Calculated properties

Crystal	Space group	System	Method	Result
alpha-elemental tantalum	-	-	r²SCAN	DOS near EF (about ±0.4 eV) 1.248 states/eV per atom
AlGaO3	R3m	(0001) plane strained biaxially by +1%	r²SCAN+D3(BJ)	conduction-band effective mass 0.33 m₀
Ba3CdO4	Pm-3m	-	PBE+D3	V/N 20.3 Å³ per atom
Cd3SnTe4	P4/mmm	-	revPBE	DOS near EF (about ±0.2 eV) 0.262 states/eV per atom